DFT results

According to PBEsol, VTiSi in F-43m has a lowest optical phonon at the zone centre (negative if imaginary) of 176.0 cm⁻¹.
At the PBEsol level, ZrSe in P63/mmc shows a lowest optical phonon at the zone centre (negative if imaginary) of 168.9 cm⁻¹.
According to PBE+D3, Ga<sub>3</sub>Al<sub>2</sub>N<sub>2</sub>Sb<sub>3</sub> in Imm2 has a lowest optical phonon at the zone centre (negative if imaginary) of 34.39 cm⁻¹.
At the optB88-vdW level, Ga<sub>2</sub>Se<sub>2</sub>Te in R3m shows a lowest optical phonon at the zone centre (negative if imaginary) of -59.95 cm⁻¹.